| Compound | Symmetry | Functional | DOS near EF (about ±0.2 eV) [states/eV per atom] |
|---|---|---|---|
| copper dioxide | Cmcm | LDA+U | 0.950 |